Calculated properties

1. VMo2B2 (P4/mbm): HSE06 hybrid DFT V/N 10.6 Å³ per atom
2. In3AlPAs3 (P3m1): PET-MAD-S 1.6 (machine-learned potential) V/N 26.3 Å³ per atom
3. Zn2RuLa3 (P4/mmm), -2.4% isotropic strain within the (001) plane: r2SCAN meta-GGA V/N 24.7 Å³ per atom
4. GaB3N2P2 (Imm2): GFN1-xTB (tight binding) V/N 13.5 Å³ per atom
5. AlGa2Sc2As5 (I-4m2): r2SCAN meta-GGA V/N 25.0 Å³ per atom
6. Cd3Zn4O7 (R3m): SevenNet-l3i5 (machine-learned potential) V/N 14.3 Å³ per atom
7. Cs2GeP2 (Ibam): r2SCAN+SOC V/N 34.7 Å³ per atom
8. PdSiSO2 (Pmma), external pressure of 4 GPa: r2SCAN+rVV10 V/N 11.4 Å³ per atom